Calculated properties

Sb_Zn in zinc indium gallium oxide ZnInGaO4 (#160) (ordered model, q = +3, n_def = 1×10²⁰ cm⁻³, without phonon-carrier scattering) was studied in PBEsol (partly with r2SCAN force constants) + T-matrix and Boltzmann transport (remark: the same calculation in r2SCAN missed its lab check on dopants that give free carriers; the real, disordered material conducts heat much less well), where its mean phonon-defect scattering rate from the mass change alone (1.5 THz) equals 0.66 ns⁻¹.